We ran the Boltzmann equation for a metal (on r2SCAN's electron-phonon coupling, with PBEsol's spin-orbit correction) on rhombohedral ordered Hf0.5Ti0.5N (R-3m, rhombohedral) and found that its mean free path of electrons at 300 K in r2SCAN, with any correction for spin-orbit coupling is 3.5 nm, its phonon-limited resistivity at 300 K in r2SCAN, with any correction for spin-orbit coupling is 22.34 μΩ cm, its resistivity at 300 K of a square wire 8 nm wide in r2SCAN, with any correction for spin-orbit coupling is 29.5 μΩ cm, its Drude lifetime of the electrons at 300 K in r2SCAN, with any correction for spin-orbit coupling is 4.4 fs, its ratio of the highest to the lowest resistivity by direction in r2SCAN, with any correction for spin-orbit coupling is 1.20 and its phonon-limited resistivity at 300 K along the best direction in r2SCAN, with any correction for spin-orbit coupling is 21.12 μΩ cm.